formula; system; method; remark; result
gaseous GeHEt; name: ethylhydridogermanium; ωB97M-V//ωB97X-D3(BJ); not checked against measurements; "vertical ionization energy 8.55 eV; adiabatic ionization energy 8.16 eV; vertical electron affinity 0.68 eV; adiabatic electron affinity 0.76 eV; anion vertical detachment energy 0.80 eV"
gaseous SiF2Cl2; name: dichlorodifluorosilane; CCSD(T)//ωB97X-D3(BJ); -; "vertical ionization energy 12.68 eV; adiabatic ionization energy 12.08 eV; adiabatic electron affinity 0.37 eV"